Calculated properties

ordered GaSe$_{0.5}$S$_{0.5}$, 2D slab, ε$_{biax}$ = +3% in plane by r²SCAN → average electron effective mass 0.19 m_e
orthorhombic GeSnO$_{3}$ in Amm2 by PW91 → average electron effective mass 0.36 m_e
cristobalite-like BPO$_{4}$ by DFT-LDA → average electron effective mass 0.66 m_e
monoclinic PbSi$_{7}$C$_{8}$ in Pm by GFN1-xTB (tight binding) → average electron effective mass 0.42 m_e
tetragonal KLaSn$_{2}$O$_{6}$ in I$\bar{4}$2m, -2.25% isotropic strain within the (001) plane by PBE+D3 → average electron effective mass 0.33 m_e
high-temperature clinoenstatite (MgSiO3) in C2/c by GGA-PBEsol → average electron effective mass 0.43 m_e
monoclinic ordered Ge$_{0.625}$Si$_{0.375}$ in Cm, +1.5% uniaxial strain parallel to [100] by GGA-PBEsol (remark: doubtful: the gap is so narrow that the bands may be inverted) → average electron effective mass 0.14 m_e
GeSiO4 in P-6m2 by LAK → average electron effective mass 0.54 m_e